According to r2SCAN+rVV10, NbCo4Pt (space group F-43m) has a D(E) averaged from about 0.4 eV below to about 0.4 eV above E_F of 1.003 states/eV per atom, a DOS spin polarization near E_F of -61.45 % and a max. atomic spin moment m_s of 1.893 Bohr magnetons.
According to PET-OMAD-S (machine-learned potential), an As atom occupying a Te lattice site (AsTe) (site 1 of 2) in NbW3Se6Te2 (space group P3m1) (1 in 6) (remark: doubtful: it includes the strain energy of another functional's geometry) has an energy of substitution of 0.1 eV.
At the DFT (PBEsol) level, ordered ZrTa0.25Nb0.75N2 (space group Amm2) shows a D(E) averaged from about 0.4 eV below to about 0.4 eV above E_F of 0.390 states/eV per atom.
According to DFT (r2SCAN), the (110) facet of BeGeSb2 (space group I-42d) (4.1 Å film) has a surface energy γ of 0.6 J/m^2.
According to r2SCAN+D3(BJ), a Sb atom occupying a S lattice site (Sb_S) (site 4 of 4) in V2TaMoS8 (space group P-6m2) (1 in 24) has an energy of substitution of 2.6 eV.
At the optB88-vdW level, BaSeAsPO8 (space group Cm) shows an electron band mass of 0.91 m_0.
According to PET-OMAD-S (machine-learned potential), Ta2V2C3 (space group C2/m) has a V/N of 11 A^3/atom.
According to DFT (r2SCAN), a neutral S vacancy (VS) (next to 1 Ca and 5 Pb) in CaPb4S5 (space group I4/m) (30-atom cell) has an average outward relaxation of the first-neighbor shell around the defect of -0.064 Å and a maximum atomic displacement in the host lattice of 0.275 Å.
At the hybrid DFT (HSE06) level, WAl2 (space group Fmmm) shows a D(E) averaged from about 0.4 eV below to about 0.4 eV above E_F of 0.567 states/eV per atom.
According to DFT (r2SCAN), Ir2Cu3Al5 (space group C2/m) has an E_f of -0.5 eV atom⁻¹.
According to hybrid DFT (HSE06), a Nb atom occupying a vanadium lattice site (Nb_V) (6-fold site) in V3Mo3B4 (space group C2) (1 in 9) (remark: doubtful: it includes the strain energy of another functional's geometry) has an energy of substitution of 0.2 eV.
At the HSEsol level, Sb2AsTe2 (space group C2/m) shows a theoretical VBM–CBM gap of 0.0 eV.